BEEF-vdW gives CsNaMg₂P₂ (space group No. 99) a lowest zone-centre optic mode frequency (negative when imaginary) of -86.22 cm^-1.
HSE12s predicts that Na₃HgF₆ (space group No. 146) has a lowest zone-centre optic mode frequency (negative when imaginary) of -595.6 cm^-1.
DFT (PBEsol) predicts that Sc2ZrPdCu2Al3 (space group Amm2) has a lowest zone-centre optic mode frequency (negative when imaginary) of 126.0 cm^-1, a λe-ph of 0.431 and a mean free path le of conduction electrons at 300 K of 3.427 nm.
DFT (PBEsol) predicts that RbVTe₃ (space group No. 20) has a lowest zone-centre optic mode frequency (negative when imaginary) of 33.93 cm^-1.
PET-OMAD-S (machine-learned potential) gives Ga₃Al₂P₃Sb₂ (space group No. 160) a lowest zone-centre optic mode frequency (negative when imaginary) of 40.15 cm^-1, an isotropic average of the lattice thermal conductivity tensor at 300 K of 14.53 W/m·K, a lattice contribution to the thermal conductivity normal to the c axis at 300 K of 17.38 W/m·K and a mean κ_lat of the monoisotopic crystal at T = 300 K of 14.78 W/m·K.
SOGGA gives MgGa2Se4 (space group P-42m) a lowest zone-centre optic mode frequency (negative when imaginary) of 71.59 cm^-1.
DFT (PBEsol) predicts that YAgTe₂ (space group No. 113) has a lowest zone-centre optic mode frequency (negative when imaginary) of 44.73 cm^-1, an isotropic average of the lattice thermal conductivity tensor at 300 K of 1.260 W/m·K, a lattice contribution to the thermal conductivity normal to the c axis at 300 K of 1.270 W/m·K, a phonon thermal conductivity along the c-axis at 300 K of 1.240 W/m·K and a mean κ_lat of the monoisotopic crystal at T = 300 K of 1.264 W/m·K.
DFT (PBEsol) predicts that AuZn (space group No. 62) has a lowest zone-centre optic mode frequency (negative when imaginary) of 36.69 cm^-1.